Within TASK on r2SCAN geometries, Se-substituted SiGe (F-43m, 3.12% Se occupancy on the Si site, 7.3×10²⁰ cm⁻³) (ordered alloy, neutral dopants in a periodic supercell, undoped r2SCAN lattice parameters, -43m site symmetry, without SOC) (remark: not checked against measurements; its carriers are neither clearly free nor bound) is found to have a theoretical mean in-gap impurity-band position ⟨EIB⟩ − E_VBM of 0.95 eV, a theoretical onset of the in-gap impurity band (VBM set to zero) of 0.47 eV, a theoretical maximum energy of the in-gap impurity band (IB), referenced to Ev of 1.13 eV, a filling factor of the impurity band within the energy gap of 97 %, a degree of localisation on Se of the impurity band in the gap of 12 % and a contribution of the atoms neighboring Se to the in-gap impurity band of 45 %.
ZnO (P63mc) with Ge on 6.25% of the Zn sites (2.6×10²¹ cm⁻³) (periodic array of neutral dopants, at the undoped r2SCAN lattice, site symmetry m, no spin-orbit coupling) was studied in HSE06 on r2SCAN geometries (remark: not checked against measurements), where its theoretical mean in-gap impurity-band position ⟨EIB⟩ − E_VBM equals 1.27 eV, its theoretical onset of the in-gap impurity band (VBM set to zero) equals 0.74 eV, its theoretical maximum energy of the in-gap impurity band (IB), referenced to Ev equals 1.41 eV, its filling factor of the impurity band within the energy gap equals 100 %, its degree of localisation on Ge of the impurity band in the gap equals 30 % and its contribution of the atoms neighboring Ge to the in-gap impurity band equals 50 %.
Within LAK on r2SCAN geometries, Cd-substituted BP (F-43m, 1.56% Cd occupancy on the B site, 6.7×10²⁰ cm⁻³) (regularly spaced neutral dopants, constrained to the pristine r2SCAN cell, no SO coupling) (remark: not checked against measurements; its carriers are neither clearly free nor bound; the valence band edge is ill-defined) is found to have a theoretical mean in-gap impurity-band position ⟨EIB⟩ − E_VBM of 0.24 eV, a theoretical onset of the in-gap impurity band (VBM set to zero) of 0.06 eV, a theoretical maximum energy of the in-gap impurity band (IB), referenced to Ev of 0.45 eV, a filling factor of the impurity band within the energy gap of 77 %, a degree of localisation on Cd of the impurity band in the gap of 14 % and a contribution of the atoms neighboring Cd to the in-gap impurity band of 30 %.
Within TASK on r2SCAN geometries, ZnO (P63mc) with As on 2.78% of the Zn sites (1.2×10²¹ cm⁻³) (periodic array of neutral dopants, at the undoped r2SCAN lattice, site symmetry m, no spin-orbit coupling) (remark: not checked against measurements; another form is close in energy, and other methods may prefer it) is found to have a theoretical mean in-gap impurity-band position ⟨EIB⟩ − E_VBM of 0.34 eV, a theoretical onset of the in-gap impurity band (VBM set to zero) of 0.17 eV, a theoretical maximum energy of the in-gap impurity band (IB), referenced to Ev of 0.43 eV, a filling factor of the impurity band within the energy gap of 100 %, a degree of localisation on As of the impurity band in the gap of 12 % and a contribution of the atoms neighboring As to the in-gap impurity band of 63 %.